DFT results

transition-state theory on r²SCAN+rVV10 predicts that the reaction C6H5S* + H* → PhSH at a full inhibitor layer of benzenethiol (bound by PhSH + OH* → C6H5S* + H2O; 4.2 per nm²) on amorphous HfO2 with 6.7 OH per nm² (1.19 nm² cell) (remark: this method missed its lab check on layers' densities and losses; one patch of a glass that a learned potential made) has an Arrhenius activation energy of the forward reaction at 250 °C of 0.41 eV, a log10 of the forward-reaction A-factor (in 1/s) at 250 °C of 13.0, a decadic logarithm of the rate constant for the forward step in s⁻¹ at 250 °C of 9.0, a log10 of the rate constant of the reverse reaction in s⁻¹ at 250 °C of 10.5, an Arrhenius activation energy for product desorption into the gas phase at 250 °C of 1.12 eV and a log10 of the prefactor of desorption of the gaseous product in s⁻¹ at 250 °C of 18.1. transition-state theory on r²SCAN+rVV10 predicts that the reaction C2H3O2* → CH3* + CO2 at a full inhibitor layer of acetic acid (bound by AcOH → C2H3O2* + ½ H2; 6.7 per nm²) on clean Cu(111) (surface cell area 1.48 nm²) (remark: this method missed its lab check on layers' densities and losses; a surface atom is also pulled from its site; with estimated vibrations) has an Arrhenius activation energy of the forward reaction at 250 °C of 2.65 eV, a log10 of the forward-reaction A-factor (in 1/s) at 250 °C of 13.2, a decadic logarithm of the rate constant for the forward step in s⁻¹ at 250 °C of -12.3 and a log10 of the rate constant of the reverse reaction in s⁻¹ at 250 °C of 12.3. transition-state theory on r²SCAN+rVV10 gives the reaction C4H11O3Si* + H* → Si(nBu)(OH)3 at a full inhibitor layer of butyltrihydroxysilane (bound by Si(nBu)(OH)3 + OH* → SiC4H11O3* + H2O; 3.6 per nm²) on amorphous Al2O3 with 7.2 OH per nm² (1.11 nm² cell) (remark: this method missed its lab check on layers' densities and losses; one patch of a glass that a learned potential made; the slab has a lower form; with estimated vibrations) an Arrhenius activation energy of the forward reaction at 250 °C of 0.86 eV, a log10 of the forward-reaction A-factor (in 1/s) at 250 °C of 12.9, a decadic logarithm of the rate constant for the forward step in s⁻¹ at 250 °C of 4.6, a log10 of the rate constant of the reverse reaction in s⁻¹ at 250 °C of 11.9, an Arrhenius activation energy for product desorption into the gas phase at 250 °C of 1.91 eV and a log10 of the prefactor of desorption of the gaseous product in s⁻¹ at 250 °C of 19.7. transition-state theory on HSE06-D3(BJ)//r²SCAN+rVV10 predicts that the reaction C6H4N3* + H* → benzotriazole at a full inhibitor layer of benzotriazole (bound by benzotriazole + NH2* → C6H4N3* + NH3; 3.4 per nm²) on a-Si3N4 slab terminated by NH2 (4.3 nm⁻²) and NH (4.3 nm⁻²) (surface cell area 1.16 nm²) (remark: r2SCAN+rVV10 missed its lab check on layers' densities and losses; its edge-sharing tetrahedra may be unusually reactive; one patch of a glass that a learned potential made; the products lie above the transition state; the saddle may be that of another motion; the slab has a lower form) has an Arrhenius activation energy of the forward reaction at 250 °C of 3.24 eV and a decadic logarithm of the rate constant for the forward step in s⁻¹ at 250 °C of -17.7. transition-state theory on HSE06-D3(BJ)//r²SCAN+rVV10 gives the reaction C4H9S* → C4H8 + S* + H* at a full inhibitor layer of butanethiol (bound by BuSH + OH* → C4H9S* + H2O; 4.1 per nm²) on amorphous WO3 surface bearing 4.1 OH groups per square nanometer, a model of the native oxide on W metal (surface cell area 1.46 nm²) (remark: r2SCAN+rVV10 missed its lab check on layers' densities and losses; one patch of a glass that a learned potential made) an Arrhenius activation energy of the forward reaction at 250 °C of 1.87 eV, a decadic logarithm of the rate constant for the forward step in s⁻¹ at 250 °C of -5.2, a log10 of the rate constant of the reverse reaction in s⁻¹ at 250 °C of 3.3, an Arrhenius activation energy for product desorption into the gas phase at 250 °C of 0.45 eV and a log10 of the desorption rate constant of the gaseous product in s⁻¹ at 250 °C of 12.4. transition-state theory on rev-vdW-DF2//r²SCAN+rVV10 predicts that the reaction C4H11O3Si* + H* → C4H10 + H2O3Si* at a full inhibitor layer of butyltrihydroxysilane (bound by Si(nBu)(OH)3 → SiC4H11O3* + H*; 2.8 per nm²) on SiOCH model surface of methylated a-SiO2 (2.8 Si-CH3/nm², 1.4 OH/nm²) (surface cell area 1.45 nm²) (remark: r2SCAN+rVV10 missed its lab check on layers' densities and losses; one patch of a glass that a learned potential made; the slab may have a lower form) has an Arrhenius activation energy of the forward reaction at 250 °C of 2.42 eV, a decadic logarithm of the rate constant for the forward step in s⁻¹ at 250 °C of -10.5 and a log10 of the rate constant of the reverse reaction in s⁻¹ at 250 °C of -19.2. transition-state theory on rev-vdW-DF2//r²SCAN+rVV10 predicts that the reaction C4H10O3P* → C4H10O2P* + O* at a full inhibitor layer of butylphosphonic acid (bound by BuPO3H2 → PC4H10O3* + ½ H2; 5.9 per nm²) on clean Mo(110) (surface cell area 1.54 nm²) (remark: r2SCAN+rVV10 missed its lab check on layers' densities and losses; a structure isn't fully relaxed; other bonds change too) has an Arrhenius activation energy of the forward reaction at 250 °C of 1.43 eV, a decadic logarithm of the rate constant for the forward step in s⁻¹ at 250 °C of -0.3 and a log10(r_fwd / s⁻¹) per site at 250 °C, reverse reaction neglected of -0.3. transition-state theory on ωB97M-V//r²SCAN+rVV10 gives the reaction C6H6N* + H* → aniline at a full inhibitor layer of aniline (bound by aniline + OH* → C6H6N* + H2O; 2.3 per nm²) on hydroxylated monoclinic ZrO2(-111) facet bearing 4.5 bridging OH groups per square nanometer (surface cell area 1.33 nm²) (remark: r2SCAN+rVV10 missed its lab check on layers' densities and losses) an Arrhenius activation energy of the forward reaction at 250 °C of 0.33 eV, a decadic logarithm of the rate constant for the forward step in s⁻¹ at 250 °C of 9.5, a log10 of the rate constant of the reverse reaction in s⁻¹ at 250 °C of 9.2, an Arrhenius activation energy for product desorption into the gas phase at 250 °C of 1.75 eV and a log10 of the desorption rate constant of the gaseous product in s⁻¹ at 250 °C of 1.2. transition-state theory on rev-vdW-DF2//r²SCAN+rVV10 gives the reaction C2H3O2* → C2H3O* + O* at a full inhibitor layer of acetic acid (bound by AcOH → C2H3O2* + ½ H2; 7.4 per nm²) on clean W(110) (surface cell area 1.48 nm²) (remark: r2SCAN+rVV10 missed its lab check on layers' densities and losses) an Arrhenius activation energy of the forward reaction at 250 °C of 2.08 eV, a decadic logarithm of the rate constant for the forward step in s⁻¹ at 250 °C of -6.8 and a log10(r_fwd / s⁻¹) per site at 250 °C, reverse reaction neglected of -6.8. transition-state theory on rev-vdW-DF2//r²SCAN+rVV10 predicts that the reaction C4H7O* → C3H7* + CO* at a full inhibitor layer of butanal (bound by butanal → C4H7O* + H*; 3.8 per nm²) on bare TiSi2(001) in the C54 phase (surface cell area 1.57 nm²) (remark: r2SCAN+rVV10 missed its lab check on layers' densities and losses; the slab has a lower form) has an Arrhenius activation energy of the forward reaction at 250 °C of 1.44 eV, a decadic logarithm of the rate constant for the forward step in s⁻¹ at 250 °C of -0.4 and a log10(r_fwd / s⁻¹) per site at 250 °C, reverse reaction neglected of -0.4. transition-state theory on rev-vdW-DF2//r²SCAN+rVV10 predicts that the reaction C6H13S* → C6H12 + SH* at a full inhibitor layer of hexanethiol (bound by HexSH → C6H13S* + ½ H2; 5.7 per nm²) on clean Ru(0001) (surface cell area 1.57 nm²) (remark: r2SCAN+rVV10 missed its lab check on layers' densities and losses; a lower path may exist; with estimated vibrations) has an Arrhenius activation energy of the forward reaction at 250 °C of 1.56 eV, a decadic logarithm of the rate constant for the forward step in s⁻¹ at 250 °C of -1.8 and a log10 of the rate constant of the reverse reaction in s⁻¹ at 250 °C of 10.5. transition-state theory on optB88-vdW//r²SCAN+rVV10 predicts that the reaction C2H5O* → C2H4 + OH* at a full inhibitor layer of ethanol (bound by EtOH + OH* → C2H5O* + H2O; 5.6 per nm²) on Cu2O(100) slab with 5.6 bridge-bonded OH per nm² (native Cu oxide model) (surface cell area 1.43 nm²) (remark: r2SCAN+rVV10 missed its lab check on layers' densities and losses) has an Arrhenius activation energy of the forward reaction at 250 °C of 2.34 eV, a decadic logarithm of the rate constant for the forward step in s⁻¹ at 250 °C of -9.0, a log10 of the rate constant of the reverse reaction in s⁻¹ at 250 °C of -6.0, an Arrhenius activation energy for product desorption into the gas phase at 250 °C of 0.24 eV and a log10 of the desorption rate constant of the gaseous product in s⁻¹ at 250 °C of 12.7.